## KPdSb2 in R3m
r²SCAN+rVV10 results
Pd 4d PDOS at EF (states/eV/Pd atom): 0.094
Sb 5s PDOS at EF (states/eV/Sb atom): 0.021
Sb 5p PDOS at EF (states/eV/Sb atom): 0.41

## AmPd2 in #227
DFT (r2SCAN) results
reflectance at 450 nm: 54 %
reflectance at 550 nm: 56 %
reflectance at 633 nm: 56 %
reflectance at 650 nm: 56 %

## Ag3Al4 in #166
DFT (r2SCAN) results
imaginary part of the dielectric constant due to interband transitions at 0.5 eV: 143
imaginary part of the dielectric constant due to interband transitions at 0.75 eV: 59
imaginary part of the dielectric constant due to interband transitions at 1 eV: 45
imaginary part of the dielectric constant due to interband transitions at 1.25 eV: 46
imaginary part of the dielectric constant due to interband transitions at 1.5 eV: 44
imaginary part of the dielectric constant due to interband transitions at 2 eV: 26

## Ba2MgAg4Zn3 in P-4m2
DFT (r2SCAN) results
mean atomic volume: 24.0 Å³ per atom

## YCuSnTe3 in #11
r²SCAN+rVV10 results
b-axis hole effective mass: 0.42 m₀
effective mass of holes at an angle of 5° to [101]: 2.1 m₀
effective mass of holes at an angle of 2° to [10−1]: 2.7 m₀

## SrAgAl3 in #63
DFT (r2SCAN) results
heat of formation: -0.30 eV/atom

## RbNp2Cl7 in Cmmm
hybrid DFT (HSE06) results
calculated minimum direct energy gap: 3.55 eV

## Y6P5Se in C2/m
DFT (r2SCAN) results
plasma frequency: 3.39 eV
√⟨v_F²⟩: 7.91 ×10⁵ m/s
ρλ: 34.3 ×10⁻¹⁶ Ω m²
minimum unscreened plasma frequency: 3.26 eV
maximum plasma frequency: 3.49 eV
resistivity scaling figure of merit ρλ for the best axis: 31.8 ×10⁻¹⁶ Ω m²